Simulation summary

- a-GaZnO (Ga:Zn = 2:1), interstitial H (charge -1): DFT-r2SCAN (remark: not checked against measurements; a learned potential made the glass; with the core hole its sign may differ; some sites include a lasting rearrangement of the glass; most sites probably have a lower form) 1σ spread over 32 sites of the initial-state O 1s core-level shift, site-averaged over O atoms within 4 Å of the defect, relative to those atoms without the defect 0.11 eV
- a-InZnO (In:Zn = 1:2), O vacancy (charge +2): DFT-r2SCAN (remark: not checked against measurements; a learned potential made the glass; with the core hole its sign may differ; some sites aren't minima in HSE06; some sites include a lasting rearrangement of the glass) 1σ spread over 31 sites of the initial-state O 1s core-level shift, site-averaged over O atoms within 4 Å of the defect, relative to those atoms without the defect 0.12 eV
- amorphous In-Ga-Zn oxide (In:Ga:Zn = 1:3:6), O vacancy holding one H (charge -1; with two electrons trapped on metals): DFT-r2SCAN (remark: not checked against measurements; a learned potential made the glass; with the core hole its sign may differ; some sites may ionize in a larger cell; some sites aren't minima in HSE06; some sites include a lasting rearrangement of the glass; most sites are probably less stable than at charge +1) 1σ spread over 31 sites of the initial-state O 1s core-level shift, site-averaged over O atoms within 4 Å of the defect, relative to those atoms without the defect 0.09 eV
- amorphous In-Ga-Zn oxide (In:Ga:Zn = 1:3:2), O vacancy holding one H (charge -1; with two electrons trapped on metals): DFT-r2SCAN (remark: not checked against measurements; a learned potential made the glass; with the core hole its sign may differ; some sites may ionize in a larger cell; some sites aren't minima in HSE06; some sites include a lasting rearrangement of the glass; most sites are probably less stable than at charge +1) 1σ spread over 26 sites of the initial-state O 1s core-level shift, site-averaged over O atoms within 4 Å of the defect, relative to those atoms without the defect 0.10 eV